Simulation summary

## amorphous form of InGaZnO4, In atom (bonded to 5 O; to 6 O without the defect; 3.52 Å from the defect) at interstitial H (charge -1; as H on metal; nearest metals Ga at 1.8 Å, In at 1.9 Å, Ga at 2.7 Å, Zn at 3.0 Å and In at 3.1 Å)
DFT-r2SCAN results
remark: such values missed their lab check, which had only other elements; a learned potential made the glass; usually not the lowest form at this charge
quadrupole coupling C_Q of ¹¹⁵In: 293 MHz
field-gradient asymmetry η: 0.84

## amorphous mixed oxide of indium, gallium and zinc in the atomic proportions 4:2:3, In atom (bonded to 5 O; to 6 O without the defect; 2.47 Å from the defect) at an O vacancy (charge 0; the missing O was bonded to 3 In; nearest metals In at 1.5 Å, In at 2.1 Å, In at 2.5 Å, Zn at 2.8 Å and Zn at 3.3 Å)
DFT-r2SCAN results
remark: such values missed their lab check, which had only other elements; a learned potential made the glass
quadrupole coupling C_Q of ¹¹⁵In: 275 MHz
field-gradient asymmetry η: 0.38

## amorphous oxide of In and Ga in the atomic ratio 3:1, In atom (bonded to 4 O; to 5 O without the defect; 2.48 Å from the defect) at an O vacancy holding one H (charge +1; as H on metal; the missing O was bonded to 2 In and 1 Ga; nearest metals Ga at 1.8 Å, In at 2.6 Å, In at 2.6 Å, Ga at 2.9 Å and In at 3.6 Å)
DFT-r2SCAN results
remark: such values missed their lab check, which had only other elements; a learned potential made the glass
quadrupole coupling C_Q of ¹¹⁵In: 244 MHz
field-gradient asymmetry η: 0.81

## amorphous mixed oxide of indium, gallium and zinc in the atomic proportions 3:2:1, In atom (bonded to 5 O; 3.77 Å from the defect) at an O vacancy holding one H (charge +1; as H on metal; the missing O was bonded to 3 In and 1 Ga; nearest metals Ga at 2.1 Å, In at 2.2 Å, In at 2.3 Å, In at 2.6 Å and Zn at 3.6 Å)
LAK on r2SCAN geometries results
remark: such values missed their lab check, which had only other elements; a learned potential made the glass
quadrupole coupling C_Q of ¹¹⁵In: -221 MHz